Calculated properties

crystal & case & theory & remark & closest bonding distance of adsorbate N to surface Ti [Å] & maximum adsorption-induced C–N bond length change [Å] & maximum adsorption-induced C–H bond length change [Å] \\
\hline
HNMe2 adsorbed on TiN(111), with a full layer of O in the places of the next N & adsorbed without dissociation, 1.08/nm² & r2SCAN+rVV10 & an idealized termination; a bond of the surface opens & 2.18 & 0.024 & -0.010 \\